r2SCAN-D4//ωB97X-D3(BJ) predicts that the gas-phase ion-pair formation e⁻ + Cu(OH)(dmap) → Cu(OH)⁻ + dmap⁺ (rearranged) + e⁻ (dmap: 1-dimethylamino-2-propoxo) (remark: not checked against measurements) has a thermochemical threshold at 0 K of 7.37 eV.

HSE06 gives F on S's site in 2H-MoS2 (space group P63/mmc) (remark: this method missed its lab check) a maximum stable charge state, q_max of 1 e.